Calculated properties

With PBEsol, we obtain for BaMgGa2Al in I-4m2, #119 a lowest optical-branch frequency at the BZ center (negative for an imaginary mode) of 94.37 cm-1. With PET-MAD-S 1.6 (machine-learned potential), we obtain for Hf4Pd in I4/mmm, #139 a heat of formation of -0.26 eV atom⁻¹.